DFT results

formula  case  functional  remark  core-level Zr 3d5/2 binding-energy shift (relative to the substrate's own line) [eV]  initial-state part of the Zr 3d5/2 shift (relative to the substrate's own line) [eV]  final-state (screening) part of the Zr 3d5/2 shift (relative to the substrate's own line) [eV]
OH-terminated m-ZrO$_{2}$(-111) (4.5 bridging OH nm⁻²)  surface Zr atom (bonded to 6 O, and to O of the adsorbate; 1.6 Å below the adsorbate-free surface's top heavy atom; one of 2 alike) beside intact adsorbed Si(OEt)4, coverage = 0.75/nm2  r2SCAN ΔSCF on r2SCAN+rVV10 geometries  its lab check passed, but had no case like this; a bond of the surface opens; less sure for a transition metal in a compound  0.11  0.03  0.08